Simulation summary

NaGe2N3 (Cmc21) by DFT (r2SCAN) → highest polar longitudinal optical phonon frequency 996 cm⁻¹
Zn3GaB6PO12 (#160) by DFT (r2SCAN) → highest polar longitudinal optical phonon frequency 1171 cm⁻¹
CaMg3SiN4 (#88) by DFT (r2SCAN) → highest polar longitudinal optical phonon frequency 905 cm⁻¹
NiFeGaO4 (#91) by r2SCAN+U and HSE06 → highest polar longitudinal optical phonon frequency 716 cm⁻¹